amorphous InGaZnO4, O atom (bonded to 2 In, 1 Ga and 1 Zn; 2.77 Å from the defect) at an O vacancy (charge 0; the missing O was bonded to 3 In and 1 Zn; nearest metals Zn at 1.6 Å, In at 1.6 Å, In at 2.3 Å, In at 2.5 Å and Ga at 3.6 Å)
functional: HSE06 on r²SCAN geometries
remark: such values missed their lab check; a learned potential made the glass
¹⁷O C_Q: 2.95 MHz